Calculated properties

Task: estimate the r²SCAN+rVV10 with HSE06 band edges result for orthorhombic BaSi2O5(100) contacted by hexagonal Re(10-10) (remark: this method failed a lab check: a barrier's change between two metals on one substrate).
Answer: n-type Schottky barrier height 1.50 eV and p-type Schottky barrier height 5.18 eV